{"formula": "Si2N2O", "sg": "Cmc21", "case": "N on O's site next to O on N's site, charge -1, spin 1/2, about C1 symmetry, nucleus: N with 2 Si at 1.61 to 1.62 Å, part of the defect, 4.41 Å from the atom with the most spin", "xc": "HSE", "remark": "this charge is never the stable one", "principal component of A(¹⁴N) with the smallest absolute value [MHz]": -0.09, "nitrogen-14 hyperfine interaction tensor eigenvalue with the middle absolute value [MHz]": -0.10, "largest-magnitude principal value of the ¹⁴N hyperfine tensor [MHz]": 0.31, "core-polarization correction to the ¹⁴N Fermi-contact hyperfine coupling [MHz]": -0.09}
{"formula": "Aurivillius-phase SrBi2Ta2O9", "sg": "Cmc21", "case": "Er on Bi's site", "xc": "r²SCAN", "QTAIM charge of the Er atom with the defect in the +4 charge state [e]": 2.25, "QTAIM charge of the Er atom with the defect in the 0 charge state [e]": 2.24}
{"formula": "clean (-111) face of HfO2 in the monoclinic phase", "case": "C atom (in C4H12NSi; bonded to 3 H and N; one of 2 alike) of reacted SiMe2(NMe2)2 (split into C4H12NSi (on Hf and O) and C2H6N (on Hf)), coverage = 0.76/nm2", "xc": "r²SCAN ΔSCF on r²SCAN+rVV10 geometries", "remark": "not checked against measurements; other products may be lower", "change in C 1s binding energy from that of C bonded to one N and 3 H in bis(dimethylamino)dimethylsilane vapour [eV]": 0.26}
{"formula": "low-k organosilicate glass (SiCOH) with a 1:3 CH3:Si ratio (Si30C10O55H30 supercell)", "case": "reaction Si-CH3 + H2S → Si-SH + CH4 of one molecule with one Si-CH3 bond, molecule in place ahead of cleavage of one typical 1.84 Å bond, between the attacked Si center with 3 O and 1 C ligands and a leaving C connected to 3 H and 1 Si at 110, 111 and 111 degrees to that bond", "xc": "r²SCAN+rVV10", "remark": "the glass is a bond-switching model", "net Bader charge of the silicon atom under attack [e]": 3.16, "atoms-in-molecules (AIM) net charge of the leaving carbon [e]": -0.79, "Bader charge on the S atom of the molecule [e]": 0.08, "q_Bader(transferred H) [e]": -0.04}